First-principles data

crystal  symmetry  method  result
Na₄CaP₆O₁₈  C2/c, no. 15  HSE06  computed E_g (direct) 7.36 eV; computed band gap including spin-orbit coupling 7.36 eV
Pd3Bi2Sb2  C2/m  r2SCAN  average Bader charge of Pd -0.44 e; average Bader charge of Bi 0.36 e; average Bader charge of Sb 0.31 e
YPd₄ZnAl₂  R3̄m, no. 166  r2SCAN  real part of the dielectric function at 633 nm -11; imaginary part of the dielectric function at 633 nm 9.0
TbOsB₄  Pbam, no. 55  r2SCAN  shear modulus 195 GPa; Young's modulus E 464 GPa; Poisson's ratio ν 0.19; calculated density 10.6 g/cm3; B 246 GPa; universal anisotropy index (5G_V/G_R + K_V/K_R − 6) 0.05
Cd3AsIBr2  Pm  r²SCAN+rVV10  density of states effective mass for electrons 0.17 m0; N_c at room temperature 1.8e+18 per cm³; energy separation to the next conduction band 0.91 eV; effective mass of a hole (m*_h) 0.39 m0; hole density-of-states effective mass 0.93 m0; effective density of states for holes at room temperature 2.3e+19 per cm³
Zr6Co2Ag  Immm  r2SCAN  imaginary part of the interband dielectric function at 0.5 eV 85; imaginary part of the interband dielectric function at 0.75 eV 61; imaginary part of the interband dielectric function at 1 eV 49; imaginary part of the interband dielectric function at 1.25 eV 38; imaginary part of the interband dielectric function at 1.5 eV 30; imaginary part of the interband dielectric function at 2 eV 20
Rb2CuCoF6  Cmmm  r²SCAN+U  Cu–F nearest-neighbor distance 1.90 angstrom; Co–F nearest-neighbor distance 2.00 angstrom; Rb–F nearest-neighbor distance 2.86 angstrom
InTiTaO₆  P3̄1c, no. 163  r²SCAN shifted to the HSE06 gap  lowest photon energy with direct absorption coefficient α_dir ≥ 1 μm⁻¹ 4.67 eV; computed absorption onset energy minus bandgap 0.44 eV; lowest photon energy with direct absorption coefficient α_dir ≥ 10 μm⁻¹ 4.91 eV; 589 nm absorption coefficient due to k-conserving transitions 0.00 per μm; theoretical maximum power conversion efficiency of a 0.5 μm thick solar cell from direct absorption 0.0 %
Hf₂Nb₄C₃P₃  C2/c, no. 15  r2SCAN  partial DOS of Hf 5d states at E_F per eV and Hf atom 0.26; partial DOS of Nb 4d states at E_F per eV and Nb atom 0.49; partial DOS of C 2p states at E_F per eV and C atom 0.062; partial DOS of P 3p states at E_F per eV and P atom 0.082
NaSr2YF8  I-4m2  r2SCAN  E(VB) − E(VB−1) 0.04 eV
BaScF₆  R3̄m, no. 166  r2SCAN  free-carrier plasma energy without interband screening 1.10 eV; lowest unscreened intraband plasma energy over electric-field directions 0.36 eV; ħω of the lowest plasmon 1.51 eV; width of the transparency window above the plasmon 6.67 eV; solar-weighted absorptance of an optically thick sample 81 %; light transmittance τ_v of a 10 nm layer 99 %
La₂FePdSi₄  Amm2, no. 38  r2SCAN  formation energy -0.74 eV per atom
Y₃Pt₃InSn₂  Amm2, no. 38  r2SCAN  imaginary part of the interband dielectric function at 0.5 eV 13; imaginary part of the interband dielectric function at 0.75 eV 9.4; imaginary part of the interband dielectric function at 1 eV 9.6; imaginary part of the interband dielectric function at 1.25 eV 20; imaginary part of the interband dielectric function at 1.5 eV 27; imaginary part of the interband dielectric function at 2 eV 20
La₄CuGa  P2₁/m, no. 11  r2SCAN  Ga 4s orbital occupancy per atom 1.2; occupied Ga 4s band centre relative to E_F -5.85 eV; Ga 4p orbital occupancy per atom 2.0; occupied Ga 4p band centre relative to E_F -1.36 eV
CaZn₂Sn₂  C2/m, no. 12  r2SCAN  Zn quadrupolar coupling constant C_Q (absolute value) 6.87 MHz; highest Zn NQR frequency 1.84 MHz; principal EFG component V_zz at the Sn site 10.8 ×10²¹ V/m²; EFG asymmetry (Sn) 0.68
BaCu₃  R3̄m, no. 166  r2SCAN  spectral extent of optical hyperbolicity 0.00 eV; mean imaginary part of the interband dielectric function from 800 to 2500 nm 35